crystal; space group; case; method; result
AlAsSe3; C2/m; -; r2SCAN+D4; "density 3.92 g/cm^3; energy relative to the most stable decomposition products 43 meV atom⁻¹"
Hf4Ru5Si; R-3m; -; a learned potential, Reuss's bound at 300 K, on a structure that the potential relaxed and DFT didn't; Reuss-averaged bulk modulus BR at 300 K (ML potential) 212.9 GPa
SiTeS; P-1; tellurium vacancy (V_Te); the study of a defect in HSE06 (with r2SCAN+rVV10's lattice and size correction); "HSE06 defect acceptor level above the VBM 2.29 eV; deepest defect energy level above the VBM or below the CBM, whichever is closer (DFT-HSE06) 0.25 eV"
Sr3Nb4Zn10; P-6m2; -; r2SCAN+rVV10; formation energy -0.11 eV/atom
NiPb2Bi2; P4bm; -; DFT-r2SCAN; magnetic moment per atom 0.00 μB/atom
PdSnTe4; P2/m; -; r2SCAN+rVV10; formation energy -0.25 eV/atom
SrNi2Co2O8; P-1; treated as non-magnetic; r2SCAN+U; density 4.75 g/cm^3
Ra2CeOsO6; P63/mmc; (11-20) surface; DFT-r2SCAN; E_ads(CO) on a metal or metalloid ion -2.59 eV
CuNbS2; R3m; -; optB86b-vdW; magnetic moment per atom 0.00 μB/atom
Ti2FeCo3GaGe; R3m; -; DFT-r2SCAN; compression modulus 179 GPa
LuZr2As3; R-3m; -; DFT-r2SCAN; formation energy -1.43 eV/atom
MoFe4Ge4; I4/m; -; DFT-r2SCAN; "site magnetic moment (max.) 2.33 μB; saturation magnetisation μ_0M_s 0.00 T; absolute spin polarisation at the Fermi level 0.00 %; energy by which FM order is favored over the best competing order -62 meV per magnetic atom"